Computed values

## Ba2BeO3 in Cmce
MACE-MPA-0 (machine-learned potential) results
lowest zone-center optical phonon frequency (negative if imaginary): 56.41 cm^-1

## PbFe2ZrO6 in R3
CHGNet 0.3.0 (machine-learned potential) results
lowest zone-center optical phonon frequency (negative if imaginary): 67.82 cm^-1

## BaSrZrPbO6 in Pmmm
MACE-MPA-0 (machine-learned potential) results
lowest zone-center optical phonon frequency (negative if imaginary): -130.3 cm^-1

## ZrV3Si8 in Cm
SevenNet-l3i5 (machine-learned potential) results
lowest zone-center optical phonon frequency (negative if imaginary): -39.05 cm^-1

## potassium lutetium tetrafluoride in R-3m
GGA-PBE results
lowest zone-center optical phonon frequency (negative if imaginary): 86.68 cm^-1

## AlB2N3 in P63mc, +1% biaxial strain in the (0001) plane
DFT-LDA results
lowest zone-center optical phonon frequency (negative if imaginary): 124.3 cm^-1
mean electronic dielectric constant ε_∞: 4.833

## Al3As2P in P3m1
GGA-PBE results
lowest zone-center optical phonon frequency (negative if imaginary): 68.43 cm^-1
mean electronic dielectric constant ε_∞: 9.027
static refractive index n(0) averaged over directions: 3.005
linear birefringence (e-ray index minus o-ray index): -0.002

## InAl3N4 in P3m1
GGA-PBE results
lowest zone-center optical phonon frequency (negative if imaginary): 93.87 cm^-1
mean electronic dielectric constant ε_∞: 5.388

## zinc-blende CdSe in F-43m, -1.5% uniaxial strain along [001]
bond-order (force field) results
lowest zone-center optical phonon frequency (negative if imaginary): 226.7 cm^-1

## β-strontium carbodiimide in R-3m
MACE-MPA-0 (machine-learned potential) results
lowest zone-center optical phonon frequency (negative if imaginary): 182.9 cm^-1

## SiGe in Pmma, +3.6% uniaxial strain along [001]
GFN1-xTB (tight binding) results
lowest zone-center optical phonon frequency (negative if imaginary): 86.74 cm^-1

## Ba2ZrTiO6 in P4mm, biaxially strained by -1% in the (110) plane
PET-OMAD-S (machine-learned potential) results
lowest zone-center optical phonon frequency (negative if imaginary): 88.88 cm^-1

## Mg3Sb2 in P-3m1
GGA-PBEsol results
lowest zone-center optical phonon frequency (negative if imaginary): 74.39 cm^-1

## CuAu-ordered GaInSb2 in P-4m2
SevenNet-0+D3(BJ) (machine-learned potential) results
lowest zone-center optical phonon frequency (negative if imaginary): 50.84 cm^-1

## Sr2RuSnO6 in P4/mmm
SevenNet-l3i5 (machine-learned potential) results
lowest zone-center optical phonon frequency (negative if imaginary): 32.81 cm^-1

## Nb2Ti3N5 in Immm
PET-OMat-S (machine-learned potential) results
lowest zone-center optical phonon frequency (negative if imaginary): 46.16 cm^-1

## CeOS in F-43m
CHGNet 0.3.0 (machine-learned potential) results
lowest zone-center optical phonon frequency (negative if imaginary): 75.69 cm^-1

## MgCu2SnTe4 in I-4
PET-OMat-S (machine-learned potential) results
lowest zone-center optical phonon frequency (negative if imaginary): 48.25 cm^-1

## wolframite indium orthotantalate in P2/c
r²SCAN results
lowest zone-center optical phonon frequency (negative if imaginary): 108.3 cm^-1

## Mg2ZrSiO6 in R3
GGA-PBE results
lowest zone-center optical phonon frequency (negative if imaginary): 201.3 cm^-1

## CuNi4AlSe8 in F-43m
PET-OMat-S (machine-learned potential) results
lowest zone-center optical phonon frequency (negative if imaginary): 89.53 cm^-1

## Mg3HgS3Se in Pm
PET-OMat-S+D3(BJ) (machine-learned potential) results
lowest zone-center optical phonon frequency (negative if imaginary): 25.25 cm^-1

## NaYAsBr in P4/mmm, -3% biaxial (001) strain at constant perpendicular cell length
CHGNet 0.3.0 (machine-learned potential) results
lowest zone-center optical phonon frequency (negative if imaginary): 42.73 cm^-1

## M-type LuTaO4 in C2/c
GGA-PBEsol results
lowest zone-center optical phonon frequency (negative if imaginary): 102.4 cm^-1